Simulation summary

r2SCAN+SOC predicts that monoclinic ordered Hf0.375Zr0.375Ti0.25N [Cm] has a density of states within about 0.4 eV of the Fermi level of 0.359 states/eV per atom. r2SCAN+rVV10 predicts that Zn substituting for Ga (next to 6 Ga, 1 Ni and 6 Pd) in Pd3NiGa4 [R3] (6.25% Zn) has a density of states within about 0.4 eV of the Fermi level of 0.337 states/eV per atom. GGA-PBEsol predicts that the point defect P_O in tetragonal Ba3 N2 Ni1 O1 [P4/mmm] (1 of 4 replaced) (remark: doubtful: the moment doesn't fit the electron count, so bands are partly filled on this k-mesh) has a density of states within about 0.4 eV of the Fermi level of 0.364 states/eV per atom, a spin polarisation near the Fermi level of 26.98 %, a net spin moment of the cell of 6.751 μB and a largest spin moment on one atom of 0.827 μB. AM05 predicts that the point defect Cu_Si in orthorhombic Ir2 Si1 [Pnma] (x_Cu = 25%) has a density of states within about 0.4 eV of the Fermi level of 0.631 states/eV per atom. optB86b-vdW gives Sr2CuNi3Sb4 [C222] a density of states within about 0.4 eV of the Fermi level of 0.487 states/eV per atom. MS-B86bl gives monoclinic P1 Pt8 Y2 [Cm] a density of states within about 0.4 eV of the Fermi level of 0.440 states/eV per atom. GGA-PBEsol predicts that the point defect Cr_Mn in cubic Mn4 Rh1 Ta1 [F-43m] (1 of 16 replaced) (remark: doubtful: the average over energy may be far from the value at the Fermi level itself, and can even change the other way) has a density of states within about 0.4 eV of the Fermi level of 1.193 states/eV per atom. rev-vdW-DF2 gives Pb substituting for Sn in Ag7Sn [Fm-3m] (1 in 4) (remark: doubtful) a density of states within about 0.4 eV of the Fermi level of 0.299 states/eV per atom. HSE predicts that the neutral point defect Vac_Sb in monoclinic Rh4 Sb1 Sn3 [Pm] (calculated in a cell of 32 atoms) has a density of states within about 0.4 eV of the Fermi level of 0.346 states/eV per atom. r²SCAN predicts that tetragonal Al1 Hf1 Pt5 [P4/mmm] has a density of states within about 0.4 eV of the Fermi level of 0.325 states/eV per atom. HSE predicts that the point defect In_Zn in monoclinic Ca1 Cu8 Zn4 [C2/m] (1 of 8 replaced) has a density of states within about 0.4 eV of the Fermi level of 0.288 states/eV per atom. HSE predicts that AgZn4 [I4/mmm] (remark: doubtful) has a density of states within about 0.4 eV of the Fermi level of 0.218 states/eV per atom. r²SCAN predicts that orthorhombic Bi1 Cu3 Se4 [Pmn21] has a density of states within about 0.4 eV of the Fermi level of 0.618 states/eV per atom. GGA-PBEsol predicts that Re substituting for Co in B2 CoGa [Pm-3m] (1 in 16) has a density of states within about 0.4 eV of the Fermi level of 0.558 states/eV per atom. GGA-PBEsol gives the neutral point defect Sb_Al in orthorhombic Al1 B1 In1 Sb3 [Imm2] (calculated in a cell of 30 atoms) a density of states within about 0.4 eV of the Fermi level of 0.249 states/eV per atom. GGA-PBEsol gives the neutral point defect Li_i in monoclinic Hf2 Mo1 S8 Sn1 [C2/m] (calculated in a cell of 24 atoms) a density of states within about 0.4 eV of the Fermi level of 0.366 states/eV per atom.